First-principles data

tetragonal tetrapalladium sulfide (P-42_1c) by DFT-r2SCAN => resistivity at 300 K (a) 48 μΩ cm, resistivity at 300 K (c) 100 μΩ cm